crystal, symmetry, case, functional, remark, surface energy per unit area [J m⁻²], experiment
FeB-type TiSi, Pnma, "(100) surface, 9.8 Å film", PET-OMat-S (machine-learned potential), -, 2.27, -
GeSiO4, Pmn21, "(100) surface, 7.0 Å film", DFT-PBEsol, -, 2.53, -
WC-type MoN, P-6m2, "(11-20) surface, 10.0 Å film", DFT-PBE, doubtful: it includes the strain energy of another functional's geometry, 1.84, -
wurtzite zinc oxide, P63mc, "(10-10) surface plane, 11.2 Å slab", DFT-PBEsol, -, 1.00, -
C1 Hf1 N1 Nb1, P4/mmm, "(110) surface plane, 4.5 Å slab", DFT-PBE, -, 1.54, -
Al2 Ni1 Ru1, P4/mmm, "(110) surface plane, 8.4 Å slab", vdW-DF-cx, doubtful: it includes the strain energy of another functional's geometry, 2.43, -
Cu1 O4 Sr2, I4/mmm, "(001) surface plane, 6.0 Å slab", DFT-PBE, doubtful: it includes the strain energy of another functional's geometry, 0.44, -
Ge1 Si1 W1, C2/m, "(100) surface plane, 8.3 Å slab", DFT-PBEsol, -, 2.17, -
rock-salt ZrC, Fm-3m, "(001) surface, 9.3 Å film", DFT-PBEsol, -, 1.84, ZrC (Fm-3m): mean surface energy 0.9 J/m²
Cd1 Sn1 Te2, R-3m, "(11-20) surface plane, 8.6 Å slab", DFT (LDA), -, 0.40, -
C1 N2 Ti3, Cmmm, "(010) surface plane, 19.1 Å slab", rev-vdW-DF2, doubtful: it includes the strain energy of another functional's geometry, 1.87, -
WC-type molybdenum monocarbide, -, "(11-20) surface plane, 7.2 Å slab", DFT-PBE, doubtful: it includes the strain energy of another functional's geometry, 3.51, -
AlCu, P-6m2, "(11-20) surface, 8.4 Å film", DFT-PBEsol, doubtful: it includes the strain energy of another functional's geometry, 1.26, -
elpasolite dipotassium sodium hexafluoroaluminate, -, "(110) surface plane, 11.5 Å slab", r2SCAN+D3(BJ)-ATM, -, 0.69, -
CdAs2O6, P-31m, "(11-20) surface, 7.3 Å film", MACE-MPA-0 (machine-learned potential), -, 0.90, -
Hg3S2Te, P3m1, "(11-20) surface, 4.4 Å film", PBE+D3(BJ), doubtful: it includes the strain energy of another functional's geometry, 0.23, -
NiGe (nickel germanide), Pmmn, "(010) surface plane, 5.0 Å slab", PET-OMat-S (machine-learned potential), -, 1.09, -
Ca1 I1 Sb1 Sr1, P4/mmm, "(110) surface plane, 9.9 Å slab", PBE+D3(BJ), doubtful: it includes the strain energy of another functional's geometry, 0.40, -
hcp Zn, P63/mmc, "(10-10) surface, 11.4 Å film", PBE+D3, -, 1.07, Zn (P63/mmc): mean surface energy 0.83 J/m² (at melting point)
Pb3SSe2, Immm, "(001) surface, 12.8 Å film", revTPSS, doubtful: it includes the strain energy of another functional's geometry, 0.35, -
fluorite-type CoSi2, Fm-3m, "(111) surface, 12.3 Å film", optB88-vdW, doubtful: it includes the strain energy of another functional's geometry, 1.60, -
TiWGe2Si2, F222, "(110) surface, 4.1 Å film", DFT-PBEsol, -, 1.97, -
MnP-type NiSi, Pnma, "(001) surface, 13.8 Å film", DFT (LDA), doubtful: it includes the strain energy of another functional's geometry, 2.23, -
ordered YSc0.5Al0.5N2, R3m, "(11-20) surface plane, 6.6 Å slab", DFT-PBE, -, 1.72, -